Task: estimate the RPBE result for the (001) surface of V-Cu compound V3Cu4 (I4/mmm, no. 139) (remark: on (001), next to Cu).
Answer: barrier to splitting gaseous CO2 in RPBE 1.47 eV, transition-state energy for splitting CO2 in RPBE 1.47 eV and energy of CO2's fragments side by side in RPBE 0.83 eV